Simulation summary

Task: estimate the r²SCAN, harmonic result for delafossite CuScO2 (R-3m, no. 166).
Answer: softest optical mode frequency at the Γ point (r2SCAN, negative for an unstable mode) 138 cm^-1, maximum Γ-point phonon frequency ω_max (r²SCAN, no non-analytic term correction) 700 cm^-1, lowest r2SCAN phonon frequency at zone-boundary points q = G/2 (negative if imaginary) 44 cm^-1, max. imag. phonon freq. (r2SCAN, listed as negative, 0 if none) 0 cm^-1, highest lattice vibrational frequency from the r2SCAN meta-GGA 747 cm^-1 and ⟨ωph⟩ (r2SCAN) 335 cm^-1

Q: What does r²SCAN, harmonic give for CoNi4Be8 (R-3m, no. 166)?
A: The softest optical mode frequency at the Γ point (r2SCAN, negative for an unstable mode) is 123 cm^-1, the maximum Γ-point phonon frequency ω_max (r²SCAN, no non-analytic term correction) is 612 cm^-1, the lowest r2SCAN phonon frequency at zone-boundary points q = G/2 (negative if imaginary) is 55 cm^-1, the max. imag. phonon freq. (r2SCAN, listed as negative, 0 if none) is 0 cm^-1, the highest lattice vibrational frequency from the r2SCAN meta-GGA is 613 cm^-1 and the ⟨ωph⟩ (r2SCAN) is 384 cm^-1.

Q: What does r²SCAN, harmonic give for β-Al2TiO5?
A: The softest optical mode frequency at the Γ point (r2SCAN, negative for an unstable mode) is 167 cm^-1, the maximum Γ-point phonon frequency ω_max (r²SCAN, no non-analytic term correction) is 896 cm^-1, the minimum phonon frequency at zone-boundary points that double the primitive cell (r2SCAN, imaginary shown as negative) is 89 cm^-1, the max. imag. phonon freq. (r2SCAN, listed as negative, 0 if none) is 0 cm^-1, the highest lattice vibrational frequency from the r2SCAN meta-GGA is 957 cm^-1 and the ⟨ωph⟩ (r2SCAN) is 457 cm^-1.

Task: estimate the r²SCAN+rVV10, harmonic result for InSbSeS2 (R3m, no. 160).
Answer: softest optical mode frequency at the Γ point (r2SCAN, negative for an unstable mode) 51 cm^-1, maximum Γ-point phonon frequency ω_max (r²SCAN, no non-analytic term correction) 282 cm^-1, lowest r2SCAN phonon frequency at zone-boundary points q = G/2 (negative if imaginary) 19 cm^-1, max. imag. phonon freq. (r2SCAN, listed as negative, 0 if none) 0 cm^-1, highest lattice vibrational frequency from the r2SCAN meta-GGA 294 cm^-1 and ⟨ωph⟩ (r2SCAN) 152 cm^-1

Task: estimate the r²SCAN+rVV10, harmonic result for Sc2Hf3GaSb3 (P63/mcm, no. 193) (element: Sb).
Answer: softest optical mode frequency at the Γ point (r2SCAN, negative for an unstable mode) 49 cm^-1, maximum Γ-point phonon frequency ω_max (r²SCAN, no non-analytic term correction) 309 cm^-1, lowest r2SCAN phonon frequency at zone-boundary points q = G/2 (negative if imaginary) 40 cm^-1, max. imag. phonon freq. (r2SCAN, listed as negative, 0 if none) 0 cm^-1, highest lattice vibrational frequency from the r2SCAN meta-GGA 309 cm^-1 and ⟨ωph⟩ (r2SCAN) 151 cm^-1

Task: estimate the r²SCAN, harmonic result for CsVO3 (Pbcm, no. 57).
Answer: softest optical mode frequency at the Γ point (r2SCAN, negative for an unstable mode) 35 cm^-1, maximum Γ-point phonon frequency ω_max (r²SCAN, no non-analytic term correction) 986 cm^-1, lowest r2SCAN phonon frequency at zone-boundary points q = G/2 (negative if imaginary) 22 cm^-1, max. imag. phonon freq. (r2SCAN, listed as negative, 0 if none) 0 cm^-1, ⟨ωph⟩ (r2SCAN) 338 cm^-1 and upper bound over lower bound of the lowest forbidden phonon frequency range (DFT-r2SCAN, 1 if there is none) 1.24

Q: What does r²SCAN+rVV10, harmonic give for SnMo2O8 (C2/m, no. 12)?
A: The softest optical mode frequency at the Γ point (r2SCAN, negative for an unstable mode) is 70 cm^-1, the maximum Γ-point phonon frequency ω_max (r²SCAN, no non-analytic term correction) is 988 cm^-1, the lowest r2SCAN phonon frequency at zone-boundary points q = G/2 (negative if imaginary) is 52 cm^-1, the max. imag. phonon freq. (r2SCAN, listed as negative, 0 if none) is 0 cm^-1, the highest lattice vibrational frequency from the r2SCAN meta-GGA is 1011 cm^-1 and the ⟨ωph⟩ (r2SCAN) is 400 cm^-1.

Q: What does r²SCAN, harmonic give for KBa3POTe (I4mm, no. 107) (element: Ba)?
A: The softest optical mode frequency at the Γ point (r2SCAN, negative for an unstable mode) is 29 cm^-1, the maximum Γ-point phonon frequency ω_max (r²SCAN, no non-analytic term correction) is 293 cm^-1, the lowest r2SCAN phonon frequency at zone-boundary points q = G/2 (negative if imaginary) is -23 cm^-1, the max. imag. phonon freq. (r2SCAN, listed as negative, 0 if none) is -23 cm^-1 and the highest lattice vibrational frequency from the r2SCAN meta-GGA is 368 cm^-1.